First-principles data

adsorbate-free β-Si3N4(10-10), S atom (bonded to H and C, and to Si of the surface) of intact adsorbed EtSH, θ = 0.76 nm⁻² / PBEsol ΔSCF on r²SCAN+rVV10 geometries (remark: not checked against measurements) / S 2p3/2 binding energy shift vs. S bound to H and C in gaseous EtSH: 1.93 eV
monoclinic ZrO2(-111) hydroxylated to 4.5 bridged OH groups/nm², S atom (bonded to H and C, and to Zr of the surface) of intact adsorbed PhSH, θ = 0.75 nm⁻² / r²SCAN ΔSCF on r²SCAN+rVV10 geometries (remark: not checked against measurements; at best metastable, as a reacted form is lower) / core-level S 2p3/2 binding-energy shift (relative to S bonded to H and C in gaseous PhSH): -0.57 eV / initial-state part of the S 2p3/2 shift (relative to S bonded to H and C in gaseous PhSH): 0.73 eV / final-state (screening) part of the S 2p3/2 shift (relative to S bonded to H and C in gaseous PhSH): -1.30 eV